4H-SiC [P63mc], Ti on Si's site next to interstitial O, 4H polytype, charge +1, spin 1/2, on the quasi-cubic site of Si, about Cs symmetry, nucleus: Si with 1 O at 1.69 Å and 3 C at 1.83 to 1.86 Å, 2.67 Å from the atom with the most spin by hybrid DFT (HSE06) (remark: the isotropic part lacks core polarization) → weakest principal silicon-29 hyperfine coupling -16.1 MHz, intermediate-magnitude principal value of the ²⁹Si hyperfine tensor -16.6 MHz, silicon-29 hyperfine interaction along the principal axis of strongest coupling -28.1 MHz
silicon, Se_Si-As_Si complex, charge 0, spin 1/2, about C3v symmetry, nucleus: Si with 4 Si at 2.36 Å, 3.68 Å from the atom with the most spin, mean of 6 alike by hybrid DFT (HSE06) (remark: probably depends on the cell's size; the isotropic part lacks core polarization) → weakest principal silicon-29 hyperfine coupling -13.5 MHz, intermediate-magnitude principal value of the ²⁹Si hyperfine tensor -14.5 MHz, silicon-29 hyperfine interaction along the principal axis of strongest coupling -16.0 MHz